r²SCAN predicts that TiNbCrN3 (space group P-3m1) (P-3m1 order with 0% unlike pairs) has a density of states N(E) averaged over approximately E_F ± 0.4 eV of 0.343 states/eV per atom, a spin polarisation near the Fermi level of 9.27 % and a highest spin moment of any atom of 2.645 μ_B.
r²SCAN gives HfReS2Se2 (space group P3m1) a density of states N(E) averaged over approximately E_F ± 0.4 eV of 0.387 states/eV per atom.
GGA-PBE predicts that Zn2Pd3 (space group Cmcm) (on the lattice of Ti2Pd3) has a density of states N(E) averaged over approximately E_F ± 0.4 eV of 0.412 states/eV per atom.
r²SCAN gives Zr2NbSnTe8 (space group P2/m) a density of states N(E) averaged over approximately E_F ± 0.4 eV of 0.364 states/eV per atom.
r²SCAN predicts that YTiZr2 (space group P3m1) has a density of states N(E) averaged over approximately E_F ± 0.4 eV of 1.159 states/eV per atom.
r2SCAN+rVV10 gives Ga3V3As8 (space group P-6) a density of states N(E) averaged over approximately E_F ± 0.4 eV of 0.433 states/eV per atom, a spin polarisation near the Fermi level of 46.01 % and a highest spin moment of any atom of 0.604 μ_B.
LAK predicts that RuCoNiGe6 (space group C2) has a density of states N(E) averaged over approximately E_F ± 0.4 eV of 0.405 states/eV per atom.
GGA-PBE predicts that TaNb5As3P3 (space group Cm) (+3.6% shear strain between [010] and [001]) has a density of states N(E) averaged over approximately E_F ± 0.4 eV of 0.286 states/eV per atom.